When a N–N defect pair (NO–NO) in α-aluminium oxide (spin-1 center in the +2 charge state, symmetry close to C1) is calculated with HSE06, the sum of Al atomic spin populations is 0.19 electrons, the sum of N atomic spin populations is 1.60 electrons and the sum of O atomic spin populations is 0.22 electrons.